{"formula": "wurtzite ZnO(10-10) face after fluorination to 11.9 F atoms per nm²", "case": "surface Zn atom (bonded to H, 2 F and 2 O; 0.9 Å below the adsorbate-free surface's top heavy atom) beside reacted B2H6 (rearranged), θ = 0.75 nm⁻²", "xc": "r2SCAN ΔSCF on r2SCAN+rVV10 geometries", "remark": "its lab check passed, but had no case like this; the surface is metastable, as it has a lower form; its calibration, in a metal, may not carry over; other products may be lower", "Zn 2p3/2 binding energy (referenced to the vacuum level of the adsorbate-free surface, calibrated to one measured line) [eV]": 1028.55}